HSE06 on r2SCAN geometries gives an In atom (neighbours O at 2.02, 2.05, 2.09, 2.19 and 2.28 Å; nearest metal Ga at 2.93 Å; 3.17 Å from the defect) at interstitial H (charge +1; as a hydroxyl; nearest metals Zn at 2.4 Å, In at 2.5 Å, Zn at 2.8 Å, Zn at 2.9 Å and Ga at 3.2 Å) in a-InGaZnO4 (low density, 4.75 g/cc) (remark: such values missed their lab check, which had only other elements; a learned potential made the glass; includes a lasting rearrangement of the glass) a ¹¹⁵In C_Q of -181 MHz and an asymmetry parameter of the nuclear quadrupole interaction of 0.88.